Calculated properties

compound	symmetry	functional	result
Al2Ba2Ge2Sr	No. 71	r²SCAN	interband ε2 (0.5 eV) 5.2; interband ε2 (0.75 eV) 9.4; interband ε2 (1 eV) 9.8; interband ε2 (1.25 eV) 12; interband ε2 (1.5 eV) 12; interband ε2 (2 eV) 16
Ag2LaPd5	No. 139	r²SCAN	interband ε2 (3 eV) 12; interband ε2 (5 eV) 7.8
CaPtZnSi2	I-4m2	r²SCAN	interband ε2 (3 eV) 17; interband ε2 (5 eV) 6.8
AlZr5	No. 65	r²SCAN	interband ε2 (3 eV) 16; interband ε2 (5 eV) 7.0
Nb2Ta	No. 139	r²SCAN	interband ε2 (0.5 eV) 35; interband ε2 (0.75 eV) 11; interband ε2 (1 eV) 8.2; interband ε2 (1.25 eV) 9.8; interband ε2 (1.5 eV) 11; interband ε2 (2 eV) 12
AlCu2La8	No. 12	r²SCAN	interband ε2 (3 eV) 8.8; interband ε2 (5 eV) 4.5
TiAlGe	Cmcm	r²SCAN	interband ε2 (0.5 eV) 35; interband ε2 (0.75 eV) 25; interband ε2 (1 eV) 21; interband ε2 (1.25 eV) 22; interband ε2 (1.5 eV) 24; interband ε2 (2 eV) 26
BaSrRuO4	I4mm	r²SCAN	interband ε2 (0.5 eV) 0.31; interband ε2 (0.75 eV) 0.09; interband ε2 (1 eV) 0.09; interband ε2 (1.25 eV) 0.06; interband ε2 (1.5 eV) 0.06; interband ε2 (2 eV) 0.58
Al4Pt2Zr	No. 62	r²SCAN	interband ε2 (3 eV) 16; interband ε2 (5 eV) 8.0
BaGa2GeMn	No. 123	r²SCAN	interband ε2 (3 eV) 19; interband ε2 (5 eV) 6.0
CoHfMnTi	No. 216	r²SCAN	interband ε2 (3 eV) 24; interband ε2 (5 eV) 14
CoRuTa	No. 194	r²SCAN	interband ε2 (3 eV) 24; interband ε2 (5 eV) 13